Simulation summary

Task: estimate the rev-vdW-DF2//r2SCAN+rVV10 result for the reaction C6H15Si* + H2O → C6H16OSi + H* at a full inhibitor layer of butyl(dimethylamino)dimethylsilane (bound by SiMe2(nBu)(NMe2) + H* → SiC6H15* + C2H7N; 2.1 per nm²) on amorphous SiO2 surface bearing 4.1 OH groups per nm² (1.45 nm² cell) (remark: r2SCAN+rVV10 missed its lab check on layers' densities and losses; one patch of a glass that a learned potential made; the slab has a lower form).
Answer: reaction energy (from the separated reactants to the adsorbed products) -0.23 eV, reaction energy (from the separated reactants to the separated products) 0.82 eV and desorption energy of the gaseous product 1.05 eV

Q: What does optB88-vdW//r2SCAN+rVV10 give for the reaction [C2H5S]* + Ru(tmm)(CO)3 → [C2H5S]Ru(tmm)(CO)2* + CO (Ru(tmm)(CO)3 = tricarbonyl(trimethylenemethane)ruthenium) at a full inhibitor layer of diethyl sulfide (bound by Et2S → C2H5S* + C2H5*; 2.5 per nm²) on bare ruthenium(0001) (1.57 nm² cell) (remark: not checked against measurements)?
A: The reaction energy (from the separated reactants to the adsorbed products) is -0.49 eV.

Q: What does HSE06-D3(BJ)//r2SCAN+rVV10 give for the reaction imidazole* → imidazole at a full inhibitor layer of imidazole (bound by imidazole + OH* → C3H3N2* + H2O; 3.3 per nm²) on amorphous HfO2 surface bearing 6.7 OH groups per nm² (1.19 nm² cell) (remark: r2SCAN+rVV10 missed its lab check on layers' densities and losses; one patch of a glass that a learned potential made)?
A: The reaction energy (to the separated products) is 1.82 eV.

Q: What does r2SCAN+rVV10 give for the reaction Mo(cht)(CO)3 → Mo(cht)(CO)2* + CO* (Mo(cht)(CO)3 = tricarbonyl(cycloheptatriene)molybdenum) at a full inhibitor layer of butylphosphonic acid (bound by BuPO3H2 → PC4H10O3* + ½ H2; 5.4 per nm²), less one molecule per cell, on bare tungsten(110) (1.48 nm² cell) (remark: not checked against measurements; a spectator ligand has slipped on or left its metal; the reference layer relaxed to a lower form)?
A: The reaction energy (from the separated reactants to the adsorbed products) is -0.33 eV.

Q: What does optB88-vdW//r2SCAN+rVV10 give for the reaction [C6H5N]H* + WOCl4 → [C6H5N]WOCl3* + HCl at a full inhibitor layer of aniline (bound by aniline → C6H6N* + ½ H2; 4.5 per nm²), less one molecule per cell, on pristine TiN(100) (1.78 nm² cell) (remark: not checked against measurements)?
A: The reaction energy (from the separated reactants to the separated products) is -2.40 eV.

Task: estimate the r2SCAN+rVV10 result for the reaction Ru(tmm)(CO)3 → Ru(tmm)(CO)2* + CO* (Ru(tmm)(CO)3 = tricarbonyl(trimethylenemethane)ruthenium) at a full inhibitor layer of butyl(dimethylamino)dimethylsilane (bound by SiMe2(nBu)(NMe2) → SiC8H20N* + ½ H2; 1.3 per nm²) on bare copper(111) (1.48 nm² cell) (remark: not checked against measurements; the inhibitors move aside, over an unknown barrier).
Answer: reaction energy (from the separated reactants to the adsorbed products) -0.88 eV

Task: estimate the r2SCAN+rVV10 result for the reaction [C12H28NSi]* + MoCl5 → Cl* + [C12H28NSi]MoCl4* at a full inhibitor layer of (dimethylamino)dimethyl(octyl)silane (bound by SiMe2(nOct)(NMe2) → SiC12H28N* + ½ H2; 2.6 per nm²) on bare Mo(110) (1.54 nm² cell) (remark: not checked against measurements).
Answer: reaction energy (from the separated reactants to the adsorbed products) -2.06 eV

Q: What does r2SCAN+rVV10 give for the reaction N-H* + Ru(C6H6)(chd) → N-Ru(C6H6)(chd·H)* (Ru(C6H6)(chd) = (benzene)(1,3-cyclohexadiene)ruthenium) on β-Si3N4(0001) with 6.0 OH/nm² and 6.0 NH/nm² (1.50 nm² cell) (remark: not checked against measurements; other bonds change too; the path runs on past a lower product; the slab has a lower form)?
A: The reaction energy (from the separated reactants to the adsorbed products) is 2.12 eV.

Task: estimate the r2SCAN+rVV10 result for the reaction O-H* + Ru(EtCp)2 → O-Ru(EtCp)* + EtCpH (Ru(EtCp)2 = bis(ethylcyclopentadienyl)ruthenium) at a full inhibitor layer of pyridine (bound by pyridine → C5H4N* + H*; 2.0 per nm²), less one molecule per cell, on amorphous MoO3 with 4.1 OH/nm² (model of the native oxide on Mo) (1.46 nm² cell) (remark: not checked against measurements; one patch of a glass that a learned potential made).
Answer: reaction energy (from the separated reactants to the separated products) 1.15 eV